Computed values

Within MACE-MPA-0 (machine-learned potential), Fe3Mn (space group #166) is found to have a shear modulus (Hill average) of 77.17 GPa, a Young's modulus (Hill average) of 192.8 GPa, an elastic constant C11 of 258.5 GPa, an elastic constant C12 of 65.42 GPa, an elastic constant C13 of 47.23 GPa and an elastic constant C33 of 318.8 GPa.